DFT results

model SiOCH: methylated a-SiO<sub>2</sub>, 2.8 Si-CH<sub>3</sub> nm⁻², 1.4 OH nm⁻², reaction O-H* + Mo(PhEt)2 → O-Mo(PhEt)(PhEt·H)* (Mo(PhEt)2 = bis(ethylbenzene)molybdenum), at a gas pressure of 10 Pa, in a 1.45 nm² simulation cell | transition-state theory on rev-vdW-DF2//r2SCAN+rVV10 (remark: this method missed its lab check on sticking probabilities; a lower path may exist; one patch of a glass that a learned potential made; the saddle may be that of another motion; the slab may have a lower form) | Arrhenius activation energy at 250 °C, relative to the adsorbed state: 1.37 eV | log10 of the rate constant from the adsorbed state in s⁻¹ at 250 °C: -0.3 | log10 of the backward rate constant (s⁻¹) at 250 °C: 4.0 | log10(r<sub>fwd</sub> / s⁻¹) per site at 250 °C, reverse reaction neglected: -8.0
bare ruthenium(0001), reaction HfCp(NMe2)3 → C11H22HfN3* + H* (by C-H scission; HfCp(NMe2)3 = (cyclopentadienyl)tris(dimethylamido)hafnium) at a full inhibitor layer of pyridine (bound by pyridine → pyridine*; 2.5 per nm²), less one molecule per cell,, at a gas pressure of 10 Pa, in a 1.57 nm² simulation cell | transition-state theory on r2SCAN+rVV10 (remark: not checked against measurements; with estimated vibrations) | Arrhenius activation energy at 250 °C, relative to the adsorbed state: 0.57 eV | lg(A/s⁻¹) for the forward reaction of the adsorbed reactant, T = 250 °C: 13.1 | log10 of the rate constant from the adsorbed state in s⁻¹ at 250 °C: 7.6 | log10 of the backward rate constant (s⁻¹) at 250 °C: 4.9 | log10 of the fraction of impinging molecules that react at 250 °C: 0.0